Simulation summary

| Crystal | Symmetry | System | Functional | Remark | Result |
|---|---|---|---|---|---|
| V2ReCuAs2 | Imma, orthorhombic | - | GGA-PBEsol | - | volume per atom 14.2 Å³/atom |
| ZrNb3C3 | R3m, rhombohedral | under 4.5 GPa | GGA-PBEsol | - | volume per atom 12.5 Å³/atom |
| Y2RhGa3 | Cm, monoclinic | - | PET-OMAD-S (machine-learned potential) | without LO-TO splitting | maximum zone-center phonon frequency (no LO-TO splitting) 218 cm^-1 |
| AuAgCu2 | P4/mmm, tetragonal | - | HSE | - | Debye temperature from elastic constants 220.8 K |
| PbGe3O8 | P2/m, monoclinic | - | GGA-PBEsol | without LO-TO splitting | maximum zone-center phonon frequency (no LO-TO splitting) 782 cm^-1 |
| Cd5MgS4TeSe | Pm, monoclinic | - | rev-vdW-DF2 | doubtful: it includes the strain energy of another functional's geometry | heat of formation -0.73 eV per atom |
| Zr3TiO8 | P-43m, cubic | (001) biaxial strain, ε∥ = +1.6%, ε⊥ = 0 | AM05 | - | theoretical smallest valence-to-conduction band gap at the same k-point 3.344 eV |
| Li2TiN2 | P-3m1, trigonal | - | HSEsol | - | theoretical band gap Eg 1.85 eV |
| RbCdP | P4/nmm, tetragonal | - | LDA | - | directionally averaged hole effective mass (harmonic mean) 0.428 m₀ |
| Nb3TeSe8 | C2/m, monoclinic | - | HLE17 | - | density of states within about 0.4 eV of the Fermi energy 0.583 states/eV per atom |
| NbPtAg4 | F-43m, cubic | - | PET-OMat-S (machine-learned potential) | - | lowest optical phonon frequency at Γ (imaginary shown as negative) -37.89 cm^-1 |
| Ir7Al | Fm-3m | - | PET-MAD-S 1.6 (machine-learned potential) | - | bulk modulus K 259 GPa |